MgBeO2 (I-42d) / r2SCAN meta-GGA / shear elastic modulus: 76 GPa / Young's modulus E: 197 GPa
HfGeTe3 (Pnma) / r2SCAN+rVV10 / shear elastic modulus: 14 GPa / Young's modulus E: 36 GPa
PbFeO(BO3) (Pnma) / r2SCAN+rVV10 / shear elastic modulus: 37 GPa / Young's modulus E: 96 GPa
La3Cu3Sb4 (lanthanum copper antimonide) (I-43d) / r2SCAN meta-GGA / shear elastic modulus: 49 GPa / Young's modulus E: 120 GPa
Ti-Mo-Zn compound Ti2MoZn (P4/mmm) / r2SCAN meta-GGA / shear elastic modulus: 37 GPa / Young's modulus E: 103 GPa
A15 triniobium germanide (Pm-3n) / r2SCAN meta-GGA / shear elastic modulus: 58 GPa / Young's modulus E: 158 GPa
Y-Fe compound YFe3 (P63/mmc) / r2SCAN meta-GGA / shear elastic modulus: 55 GPa / Young's modulus E: 141 GPa
Dy2Ta3Ge4 (dysprosium tantalum germanide) (Pnma) / r2SCAN meta-GGA / shear elastic modulus: 95 GPa / Young's modulus E: 234 GPa
pyrochlore yttrium dititanate / r2SCAN meta-GGA / shear elastic modulus: 111 GPa / Young's modulus E: 281 GPa
ThHf4N6 (thorium hafnium nitride) (Cmcm) / r2SCAN meta-GGA / shear elastic modulus: 131 GPa / Young's modulus E: 333 GPa
calcium-ferrite-type CaCr2O4 / r2SCAN meta-GGA / shear elastic modulus: 114 GPa / Young's modulus E: 287 GPa
Fe-Co-Al compound Fe3CoAl4 (P4/mmm) / r2SCAN meta-GGA / shear elastic modulus: 99 GPa / Young's modulus E: 242 GPa